Computed values

Formula	Symmetry	Method	λ at the reflectance dip [nm]	Reflectance R(λ_dip) [%]
GaPd12Y4	Im-3m	r2SCAN meta-GGA	700	52
C2GeMo4Sn	P-6m2	r2SCAN meta-GGA	410	42
AgPt2Zr	P4/mmm	r2SCAN meta-GGA	400	45
Ir2RuTi3	P4/mmm	r2SCAN meta-GGA	670	50
LuPdZn	P-62m	r2SCAN meta-GGA	500	45
BaIn6Bi4	P-6m2	r²SCAN+rVV10	740	60
In5La4Pd2	P2/m	r2SCAN meta-GGA	390	44
LaPdPtZn	R3m	r2SCAN meta-GGA	540	39
BInIrNi2	P4/mmm	r2SCAN meta-GGA	400	31
MnNi2Pt	P4/mmm	r2SCAN meta-GGA	670	49
Ge6Lu4Rh7	Im-3m	r2SCAN meta-GGA	430	44
Ag2ZrSn	P4/mmm	r2SCAN meta-GGA	560	44
Ba3SrNi	Pm-3m	r2SCAN meta-GGA	480	51
Ge2Rh2Sr	I4/mmm	r2SCAN meta-GGA	550	42
SrIrAl	P4/nmm	r2SCAN meta-GGA	550	52
ordered Ta0.8125Nb0.1875	Amm2	r2SCAN meta-GGA	560	38
Mg4NiBi2	I4/mcm	r2SCAN meta-GGA	400	55
La6PtZn5	Cmmm	r2SCAN meta-GGA	660	58
La2PdGa8	P4/mmm	r2SCAN meta-GGA	690	67
HfTa5	Cmmm	r2SCAN meta-GGA	500	35
Al9Cu2La	I41/amd	r2SCAN meta-GGA	420	69
Nb2Pd2Pt	Immm	r2SCAN meta-GGA	480	50
AuBaIn2Sn	I4mm	r2SCAN meta-GGA	520	56
Fe2IrTi	F-43m	r2SCAN meta-GGA	470	50
C2NSc6Se3	C2/m	r2SCAN meta-GGA	400	30
CaPdSb	Pnma	r2SCAN meta-GGA	670	23
CuLaSn	F-43m	r2SCAN meta-GGA	420	40
CInMn3	Pm-3m	r2SCAN meta-GGA	420	41
BInSc2Zr	P4/mmm	r2SCAN meta-GGA	620	44
Cr2InS4	Fd-3m	r2SCAN meta-GGA	420	23
W2CoPt	I4/mmm	r2SCAN meta-GGA	520	55
Ca2NiSi3	Fmmm	r2SCAN meta-GGA	460	35